DFT results

compound & space group & method & remark & result \\
\hline
CsRbGa2O4 & I-4 & r2SCAN & - & cell length a 5.844 angstrom; cell length c 7.995 angstrom; D$_{calc}$ 5.131 g/cm3; avg. NN distance r$_{NN}$ 2.129 angstrom; Ga–neighbour distance averaged over the 4 closest atoms 1.847 angstrom \\
intermetallic SrAgAl$_6$ & P4/mmm & PBEsol+D3(BJ) & doubtful: it includes the strain energy of another functional's geometry & E$_{form}$ -0.1 eV/atom \\
Sr$_2$STe & P4/mmm & r2SCAN & - & lowest ω$_{opt}$(Γ) (< 0 if imaginary) 54.50 1/cm \\
intermetallic Zn$_3$Cd & Pm-3m & HSE06 & - & density of electronic states g(E) within roughly 0.2 eV on either side of the Fermi level 0.293 states/eV per atom \\